Computed values

We ran r²SCAN+rVV10 on Fe2Ga2Te5 (iron gallium telluride) (Cmcm) and found that its formation energy per atom is -0.2 eV per atom. We ran r²SCAN+D4 on the (401) surface of As2Se3 (C2/m) (remark: perhaps lowered by a distortion) and found that its surface formation energy is 0.2 J m-2. When Ag2ZnIn (Cmcm) is calculated with r²SCAN+rVV10, the magnetic moment is 0.0 μB per atom. When Tl2O3 (C2/m) is calculated with r2SCAN, the highest magnetic moment on any atom is 0.56 Bohr magnetons, the saturation magnetic polarisation Js is 0.00 T and the E(lowest non-FM order) − E(FM) is -2.8 meV per magnetic atom.